Task: estimate the DFT-r2SCAN result for orthorhombic CoMnSc in No. 74.
Answer: maximum magnetic moment on an individual atom 3.16 μ_B, saturation magnetization 0.94 T, magnitude of the spin polarisation of the Fermi-level density of states 26 % and E(lowest non-FM order) − E(FM) 41 meV per magnetic atom

Task: estimate the DFT-r2SCAN result for NiFe2WN4 in I-42m.
Answer: maximum magnetic moment on an individual atom 3.13 μ_B, saturation magnetization 0.00 T, magnitude of the spin polarisation of the Fermi-level density of states 0.0 % and E(lowest non-FM order) − E(FM) -144 meV per magnetic atom

Q: What does rev-vdW-DF2 give for Mo3SeCl7 in P3m1?
A: The maximum magnetic moment on an individual atom is 0.57 μ_B, the saturation magnetization is 0.05 T and the E(lowest non-FM order) − E(FM) is -35 meV per magnetic atom.

Q: What does r2SCAN+rVV10 give for triclinic Co₃Na₃Te₂O₁₂ in No. 2 (remark: the magnetic order is undecided)?
A: The maximum magnetic moment on an individual atom is 2.89 μ_B, the saturation magnetization is 0.22 T and the E(lowest non-FM order) − E(FM) is 0.0 meV per magnetic atom.

Task: estimate the r2SCAN+U result for tetragonal CrCoF₆ in No. 87.
Answer: maximum magnetic moment on an individual atom 3.12 μ_B, saturation magnetization 0.11 T and E(lowest non-FM order) − E(FM) -49 meV per magnetic atom

Q: What does r2SCAN+U give for monoclinic Fe₅Ca₃O₁₁ in No. 6 (remark: the magnetic order is undecided)?
A: The maximum magnetic moment on an individual atom is 3.89 μ_B, the saturation magnetization is 0.23 T and the E(lowest non-FM order) − E(FM) is -68 meV per magnetic atom.

Task: estimate the r2SCAN+rVV10 result for tetragonal Fe₂Ca₃O₅Br₂ in No. 107.
Answer: maximum magnetic moment on an individual atom 3.56 μ_B, saturation magnetization 0.00 T and E(lowest non-FM order) − E(FM) -307 meV per magnetic atom

Q: What does DFT-r2SCAN give for rhombohedral Mn₂S₆O₂₁ in No. 146?
A: The maximum magnetic moment on an individual atom is 4.25 μ_B, the saturation magnetization is 0.21 T and the E(lowest non-FM order) − E(FM) is 3 meV per magnetic atom.